1. HfGe$_{2}$SiO$_{8}$ (Pmmm), +1.5% [001] uniaxial strain, lateral dimensions fixed: SevenNet-0 (machine-learned potential) energy difference ΔE with respect to the unstrained lattice 3.225 meV/atom, uniaxial tensile stress (negative in compression) 6.666 GPa
2. Cu$_{2}$Cr$_{2}$PAs (P4mm): rev-vdW-DF2 net spin moment 0.0 μB per atom
3. B2AlN3 (I-4m2): MACE-MPA-0 (machine-learned potential) ΔE$_{f}$ -1.0 eV per atom
4. Hf3ZrO8 (Pmm2): PET-MAD-S 1.6 (machine-learned potential) mean atomic volume 11 Å^3/atom
5. SnGeSeTe (Pmm2): DFT (PBEsol) lowest zone-centre optic mode frequency (negative when imaginary) 32.41 cm-1
6. ZrSiO$_{4}$ (Cmmm): DFT (PBE) ΔE$_{f}$ -2.8 eV per atom; vs lab value: ZrSiO4 (phase not stated): formation enthalpy = -484 kcal/mol (298 K)
7. LiAgCl$_{2}$ (P4/mmm): PBEsol+SOC m$_{e}$* 0.30 m₀
8. MgCdHg3ZnTe6 (P1), +3.6% uniaxial strain along [010]: HSE06@PBE theoretical energy band gap 0.8 eV
9. PbGeP$_{2}$ (P3m1), -3.6% biaxial strain parallel to (0001), zero out-of-plane strain: r2SCAN+D3(BJ) energy difference ΔE with respect to the unstrained lattice 31.63 meV/atom, avg. in-plane stress (+ = tension) -5.460 GPa
10. Mn$_{2}$FeGe (Ama2), -3% strain applied along the [001] axis: DFT (PBE) maximum first-shell bond length around manganese 2.670 angstrom, average lateral strain 0.836 %
11. CdHgSSe (P3m1): PET-OMat-S (machine-learned potential) (remark: without LO-TO splitting) maximum zone-center phonon frequency (no LO-TO splitting) 241 cm-1
12. Hg$_{2}$MgSTe$_{2}$ (Imm2): DFT (PBEsol) lowest zone-centre optic mode frequency (negative when imaginary) 13.89 cm-1